Computed values

A V(In)^0 center (site 5 of 7) in In7N2PAs4 in Imm2 (cell size N_atoms = 28) was studied in HSE06 hybrid DFT (remark: doubtful: a missing or small moment may come from starting with too little spin, or none), where its cell spin magnetic moment equals 0.000 Bohr magnetons and its maximum local spin moment equals 0.000 Bohr magnetons.
A V(Hg)^0 center in BaHgSnS4 in Ama2 (cell size N_atoms = 28) was studied in DFT (PBEsol) (remark: doubtful: the moment doesn't fit the electron count, so bands are partly filled on this k-mesh), where its cell spin magnetic moment equals 1.289 Bohr magnetons and its maximum local spin moment equals 0.220 Bohr magnetons.
A Vac(O)^0 center (1-fold site) in SrGeV2O8 in P-3 (cell size N_atoms = 36) was studied in r2SCAN meta-GGA, where its cell spin magnetic moment equals 2 Bohr magnetons.
Within TASK, a Ga(Pb) center (site 1 of 2) in MgPb4Se5 in C2/m (1-in-12 replacement) (remark: doubtful) is found to have a cell spin magnetic moment of 0.984 Bohr magnetons.
A Cr(Al) center (6-fold site) in sillimanite (Al2SiO5) (1-in-8 replacement) was studied in TASK, where its cell spin magnetic moment equals 2.996 Bohr magnetons and its maximum local spin moment equals 3.028 Bohr magnetons.
A H(O) center (site 3 of 6) in δ′-SrSiO3 (1-in-24 replacement) was studied in r2SCAN+D4, where its cell spin magnetic moment equals 1 Bohr magnetons and its maximum local spin moment equals 0.082 Bohr magnetons.
Within r2SCAN meta-GGA, a W(Ca) center in triclinic CaGe2O5 (1-in-4 replacement) (remark: doubtful: the moment doesn't fit the electron count, so bands are partly filled on this k-mesh) is found to have a cell spin magnetic moment of 3.092 Bohr magnetons and a maximum local spin moment of 1.612 Bohr magnetons.
Within PBEsol+SOC, an Ir(Pt) center (site 1 of 3) in PtS in P4_2/m (1-in-16 replacement) (remark: doubtful: the moment doesn't fit the electron count, so bands are partly filled on this k-mesh) is found to have a cell spin magnetic moment of 0.685 Bohr magnetons, a maximum local spin moment of 0.356 Bohr magnetons and a maximum absolute m_orb over all atomic sites of 0.372 Bohr magnetons.
A Zn(Ga) center in Sc2GaAlN4 in Pm (1-in-4 replacement) was studied in DFT (PBEsol), where its cell spin magnetic moment equals 1 Bohr magnetons and its maximum local spin moment equals 0.250 Bohr magnetons.
N substituting for O in UOTe in P4/nmm (1 in 8) was studied in HSE03, where its cell spin magnetic moment equals 16.05 Bohr magnetons and its maximum local spin moment equals 1.713 Bohr magnetons.
Cd substituting for Tl in KTlO2 in R-3m (1 in 13) was studied in r2SCAN+D4, where its cell spin magnetic moment equals 1 Bohr magnetons and its maximum local spin moment equals 0.131 Bohr magnetons.
Within r2SCAN+rVV10, a V(Al)^0 center in Mn2FeAl in F-43m (cell size N_atoms = 32) (remark: doubtful: a reported test of magnetic order or of stability may not show what is said of it) is found to have a cell spin magnetic moment of 72.06 Bohr magnetons and a maximum local spin moment of 3.807 Bohr magnetons.
Within TASK, a Be(C) center in cubic diamond (C) (1-in-54 replacement) (remark: doubtful: the moment doesn't fit the electron count, so bands are partly filled on this k-mesh) is found to have a cell spin magnetic moment of 1.197 Bohr magnetons and a maximum local spin moment of 0.176 Bohr magnetons.
Within r2SCAN+rVV10, Pb substituting for Ga in GaAl4N5 in I4/m (1 in 4) is found to have a cell spin magnetic moment of 1 Bohr magnetons and a maximum local spin moment of 0.217 Bohr magnetons.
Within r2SCAN+D3(BJ)-ATM, a Sb(S) center in SO3 in P2_1/c (x_Sb = 12.5%) is found to have a cell spin magnetic moment of 1 Bohr magnetons and a maximum local spin moment of 0.805 Bohr magnetons.
A Rb(Ag)^0 center in Rb2AgCrCl6 in Fm-3m (cell size N_atoms = 40) was studied in BEEF-vdW, where its cell spin magnetic moment equals 12 Bohr magnetons and its maximum local spin moment equals 2.912 Bohr magnetons.
Within DFT (PBEsol), an Ir(Cu) center in 3R-CuAlO2 (1-in-16 replacement) (remark: doubtful: the moment doesn't fit the electron count, so bands are partly filled on this k-mesh) is found to have a cell spin magnetic moment of 1 Bohr magnetons and a maximum local spin moment of 0.519 Bohr magnetons.
A Hg(B) center (site 3 of 3) in BeB2C2 in Pmmn (1-in-16 replacement) was studied in DFT (PBEsol), where its cell spin magnetic moment equals 0.957 Bohr magnetons and its maximum local spin moment equals 0.118 Bohr magnetons.
Within PBEsol+U, a Sr(Lu) center in scheelite LuVO4 (1-in-4 replacement) is found to have a cell spin magnetic moment of 0.993 Bohr magnetons and a maximum local spin moment of 0.125 Bohr magnetons.
Within optB88-vdW, a Sb(S) center (site 1 of 3) in monoclinic Ga2S3 in Cc (1-in-24 replacement) is found to have a cell spin magnetic moment of 0.999 Bohr magnetons and a maximum local spin moment of 0.505 Bohr magnetons.
A Sb(Sr)^0 center in Sr2ScSbO6 in I4/m (cell size N_atoms = 30) was studied in r2SCAN meta-GGA, where its cell spin magnetic moment equals 1 Bohr magnetons and its maximum local spin moment equals 0.231 Bohr magnetons.
A Pb(In) center (site 1 of 4) in In4Ga4Se7Te in Pm (x_Pb = 12.5%) was studied in HSE06+D3(BJ) (remark: doubtful), where its cell spin magnetic moment equals 0.500 Bohr magnetons and its maximum local spin moment equals 0.086 Bohr magnetons.
Within r2SCAN meta-GGA, a Ti(Al) center in CuZn2AlS4 in I-42m (1-in-5 replacement) is found to have a cell spin magnetic moment of 1 Bohr magnetons and a maximum local spin moment of 0.827 Bohr magnetons.
Within optB88-vdW, a Sn(Ga) center (site 2 of 2) in Ga3BP4 in P-4m2 (1-in-12 replacement) (remark: doubtful) is found to have a cell spin magnetic moment of 0.023 Bohr magnetons and a maximum local spin moment of 0.008 Bohr magnetons.